Simulation summary

Within r2SCAN+rVV10, the (101) surface plane of Ca5ZnO6 in C2 is found to have an ionization energy of 4.14 eV.

Within DFT-HSE06, TiV2O4 in Fd-3m is found to have a ΔH_f of -2.85 eV per atom.

Within DFT-r2SCAN, the (101) surface plane of LaAgOSe in P4/nmm is found to have a γ_surf of 0.80 J m-2.

Within HSE06+D3, K2SnSe3 in P-1 is found to have a ΔH_f of -1.03 eV per atom.